Calculated properties

Crystal & System & Functional & Remark & Result \\
\hline
gas-phase reaction SiH2Br2 + NH3 → SiHBr2(NH2) + H2 & - & CCSD(T)//PBE0-D3(BJ) & not checked against measurements; the barrier from the reactants' complex may be much higher & enthalpy of activation at 298 K (one step, relative to separated reactants) 152.7 kJ/mol \\
gas-phase reaction AlH2I → AlI + H2 & - & CCSD(T)//PBE0-D3(BJ) & the same calculation in ωB97M-V missed its lab check on main-group barriers & single-step activation enthalpy at 298 K 292.8 kJ/mol \\
the gas-phase reaction Si2Cl6 + HF → SiFCl3 + SiHCl3 & - & ωB97M-V//PBE0-D3(BJ) & not checked against measurements; the barrier from the reactants' complex may be much higher & enthalpy of activation at 298 K (one step, relative to separated reactants) 170.5 kJ/mol; single-step activation free energy from separated reactants at 298 K and 1 bar 211 kJ/mol; single-step activation free energy from separated reactants at 500 K and 1 bar 239 kJ/mol; single-step activation free energy from separated reactants at 700 K and 1 bar 266 kJ/mol \\
gas-phase oxidative addition Ir(C2H4)(acac) + NH3 → IrH(C2H4)(acac)(NH2) & acac: acetylacetonate & PW6B95-D3(BJ)//ωB97X-D3(BJ) & the same calculation in ωB97M-V missed its lab check on activation energies & H(TS) − H(separated reactants) at 298 K on the singlet (S = 0) surface -52.1 kJ/mol \\
protonolysis reaction WO2Cl2(g) + HCOOH(g) → WO2(HCOO)Cl(g) + HCl(g) & - & PBE0-D3(BJ)//ωB97X-D3(BJ) & the same calculation in ωB97M-V missed its lab check on activation energies; a lower saddle may exist & H(TS) − H(separated reactants) at 298 K on the singlet (S = 0) surface 31.0 kJ/mol \\
gas-phase reaction Si(CH3)3(N(CH3)2) + Si(OH)2(OSiH3)2 → Si(CH3)3(OSi(OH)(OSiH3)2) + HN(CH3)2 & second reactant: a molecular model of a geminal silanol; surface modeled: silica & PBE0-D3(BJ)//ωB97X-D3(BJ) & not checked against measurements & H(TS) − H(separated reactants) at 298 K on the singlet (S = 0) surface 20.3 kJ/mol \\
gas-phase reaction TiCl4 + HF → TiFCl3 + HCl & - & ωB97M-V//PBE0-D3(BJ) & not checked against measurements; the barrier from the reactants' complex may be much higher & enthalpy of activation at 298 K (one step, relative to separated reactants) 32.4 kJ/mol; single-step activation free energy from separated reactants at 298 K and 1 bar 71 kJ/mol; single-step activation free energy from separated reactants at 500 K and 1 bar 97 kJ/mol; single-step activation free energy from separated reactants at 700 K and 1 bar 124 kJ/mol \\
gas-phase reaction MoMe6 + NH3 → MoMe5(NH2) + CH4 & - & r2SCAN-D4//PBE0-D3(BJ) & not checked against measurements; the barrier from the reactants' complex may be much higher & enthalpy of activation at 298 K (one step, relative to separated reactants) 67.4 kJ/mol \\
gas-phase reaction GeMe3(nPr) → GeHMe3 + propene & - & ωB97M-V//PBE0-D3(BJ) & not checked against measurements & single-step enthalpy barrier at 298 K 375.2 kJ/mol; GTS − G_reactants at 298 K and 1 bar, single step 375 kJ/mol; GTS − G_reactants at 500 K and 1 bar, single step 375 kJ/mol; GTS − G_reactants at 700 K and 1 bar, single step 373 kJ/mol \\
gas-phase reaction La(NEt2)3 + NH3 → La(NH2)(NEt2)2 + HNEt2 & - & ωB97M-V//PBE0-D3(BJ) & not checked against measurements; the saddle lies below the separated products; the reactants first form a complex; the barrier from the reactants' complex may be much higher & enthalpy of activation at 298 K (one step, relative to separated reactants) -39.3 kJ/mol; single-step activation free energy from separated reactants at 298 K and 1 bar 6 kJ/mol; single-step activation free energy from separated reactants at 500 K and 1 bar 38 kJ/mol; single-step activation free energy from separated reactants at 700 K and 1 bar 69 kJ/mol \\
gas-phase reaction Al(N(CH3)2)2(MeCp) → AlH(N(CH3)2)2 + cyclo[C(CH2)CHCHCHCH] & - & PBE0-D3(BJ) & the same calculation in ωB97M-V missed its lab check on main-group barriers; a bond opens before this saddle, over an unknown barrier & single-step activation enthalpy at 298 K 201.8 kJ/mol; one-step entropy of activation (298 K, 1 bar) -1 J/(mol K) \\
gas-phase reaction SnH3(OH) → SnH2 + H2O & - & CCSD(T)//PBE0-D3(BJ) & not checked against measurements & single-step enthalpy barrier at 298 K 201.8 kJ/mol \\
gas-phase ligand-exchange reaction ReF6 + Si2H6 → ReHF5 + SiH3SiH2F & - & ωB97M-V//ωB97X-D3(BJ) & not checked against measurements; strong spin-orbit coupling is left out & enthalpy of activation at 298 K (doublet pathway, from separated reactants) 72.8 kJ/mol \\
gas-phase reaction CH3C(O)OH + cyclo[OSiH2OSiH2OSiH2] → CH3C(O)OSiH2OSiH2OSiH2OH & second reactant: a molecular model of a siloxane ring of three Si; surface modeled: silica & CCSD(T)//ωB97X-D3(BJ) & not checked against measurements & H(TS) − H(separated reactants) at 298 K on the singlet (S = 0) surface 56.2 kJ/mol \\
gas-phase reaction Hf(NiPr2)4 → HfH(NiPr2)3 + iPrN=CMe2 & - & r2SCAN-D4//ωB97M-V & not checked against measurements & single-step enthalpy barrier at 298 K 152.5 kJ/mol \\
oxidative addition Pt(CH3)2(g) + H2O(g) → PtH(CH3)2(OH)(g) & - & PBE0-D3(BJ)//ωB97X-D3(BJ) & the same calculation in ωB97M-V missed its lab check on activation energies & H(TS) − H(separated reactants) at 298 K on the singlet (S = 0) surface 68.9 kJ/mol \\
gas-phase abstraction Nb((CH3)3CN)(N(CH3)2)3 + H → Nb((CH3)3CN)(CH3NCH2)(N(CH3)2)2 + H2 & - & PW6B95-D3(BJ)//ωB97X-D3(BJ) & the same calculation in ωB97M-V missed its lab check on activation energies & enthalpy of activation at 298 K (doublet pathway, from separated reactants) 3.4 kJ/mol \\
the gas-phase reaction ReO3(OiPr) → ReO3(OH) + propene & - & ωB97M-V//PBE0-D3(BJ) & not checked against measurements & single-step enthalpy barrier at 298 K 179.5 kJ/mol; GTS − G_reactants at 298 K and 1 bar, single step 176 kJ/mol; GTS − G_reactants at 500 K and 1 bar, single step 174 kJ/mol; GTS − G_reactants at 700 K and 1 bar, single step 173 kJ/mol \\
the gas-phase oxidative addition W(CO)5 + SiH2Cl2 → W(SiH2Cl)Cl(CO)5 & - & ωB97M-V//ωB97X-D3(BJ) (ωB97X-V for some structures) & this method missed its lab check on activation energies & H(TS) − H(separated reactants) at 298 K on the singlet (S = 0) surface -7.9 kJ/mol \\
the gas-phase ligand exchange MoO2F2 + SiH2Cl2 → MoO2ClF + SiH2ClF & - & PBE0-D3(BJ)//ωB97X-D3(BJ) & not checked against measurements & H(TS) − H(separated reactants) at 298 K on the singlet (S = 0) surface 47.2 kJ/mol \\
the gas-phase silylation SiCl(CH3)3 + Si2H6 → CH3Si(CH3)2SiH3 + SiH3Cl & - & r2SCAN-D4//ωB97X-D3(BJ) & not checked against measurements & H(TS) − H(separated reactants) at 298 K on the singlet (S = 0) surface 250.4 kJ/mol \\
the gas-phase ligand exchange MoF6 + Al(C2H5)3 → Mo(C2H5)F5 + Al(C2H5)2F & - & r2SCAN-D4//ωB97X-D3(BJ) & not checked against measurements & H(TS) − H(separated reactants) at 298 K on the singlet (S = 0) surface -24.1 kJ/mol \\
gas-phase reaction Si(NMe2)4 + HF → SiF(NMe2)3 + HNMe2 & - & CCSD(T)//PBE0-D3(BJ) & not checked against measurements; the barrier from the reactants' complex may be much higher & enthalpy of activation at 298 K (one step, relative to separated reactants) 35.8 kJ/mol \\
the gas-phase reaction Mo(CO)5 + SiH3NHSiH3 → MoH(N(SiH3)2)(CO)5 & second reactant: a molecular model of an imide bridge; surface modeled: silicon nitride & PW6B95-D3(BJ)//ωB97X-D3(BJ) & not checked against measurements & H(TS) − H(separated reactants) at 298 K on the singlet (S = 0) surface 85.3 kJ/mol \\
the gas-phase reaction AlH3(NMe3) + HF → AlH2F(NMe3) + H2 & - & CCSD(T)//PBE0-D3(BJ) & not checked against measurements; the reactants first form a complex; the barrier from the reactants' complex may be much higher & enthalpy of activation at 298 K (one step, relative to separated reactants) 3.2 kJ/mol \\
gas-phase reaction In(NEtMe)3 + H2O → In(NEtMe)2(OH) + HNEtMe & - & ωB97M-V//PBE0-D3(BJ) & not checked against measurements; the saddle lies below the separated products; the reactants first form a complex; the barrier from the reactants' complex may be much higher & enthalpy of activation at 298 K (one step, relative to separated reactants) -50.6 kJ/mol; single-step activation free energy from separated reactants at 298 K and 1 bar -3 kJ/mol; single-step activation free energy from separated reactants at 500 K and 1 bar 31 kJ/mol; single-step activation free energy from separated reactants at 700 K and 1 bar 64 kJ/mol \\
gas-phase reaction AlCl3 + HF → AlFCl2 + HCl & - & r2SCAN-D4//PBE0-D3(BJ) & not checked against measurements; the saddle lies below the separated products; the reactants first form a complex; the barrier from the reactants' complex may be much higher & enthalpy of activation at 298 K (one step, relative to separated reactants) -56.7 kJ/mol \\
gas-phase reaction SiI3OCH(CH2N(CH3)2)(CH3) → CH3N(CH3)CH2CHCH2 + SiI3OH & - & optB88-vdW//PBE0-D3(BJ) & the same calculation in ωB97M-V missed its lab check on main-group barriers & single-step activation enthalpy at 298 K 185.3 kJ/mol \\
reaction of ZrCl4 with SiH2Cl2 to form Zr(SiHCl2)Cl3 and HCl in the gas phase & - & PBE0-D3(BJ)//ωB97X-D3(BJ) & not checked against measurements; the saddle lies below the separated products & H(TS) − H(separated reactants) at 298 K on the singlet (S = 0) surface 170.1 kJ/mol \\
gas-phase abstraction Ir(EtCp)(cod) + OH → Ir(cyclo[C(CHCH3)CHCHCHCH])(cod) + H2O & cod: 1,5-cyclooctadiene & r2SCAN-D4//ωB97X-D3(BJ) & the same calculation in ωB97M-V missed its lab check on activation energies & enthalpy of activation at 298 K (doublet pathway, from separated reactants) -48.2 kJ/mol \\
gas-phase reaction InCl2(NiPr2) → InHCl2 + iPrN=CMe2 & - & PBE0-D3(BJ) & not checked against measurements & single-step enthalpy barrier at 298 K 133.8 kJ/mol; activation entropy ΔS‡ at T = 298 K and p = 1 bar for a single step -14 J/(mol K) \\
gas-phase protolysis Ir(EtCp)(chd) + N2H4 → Ir(NH2NH)(chd) + EtCpH & EtCpH: 1-ethylcyclopentadiene, chd: 1,3-cyclohexadiene & PBE0-D3(BJ)//ωB97X-D3(BJ) & the same calculation in ωB97M-V missed its lab check on activation energies; the saddle lies below the separated products & H(TS) − H(separated reactants) at 298 K on the singlet (S = 0) surface 134.9 kJ/mol \\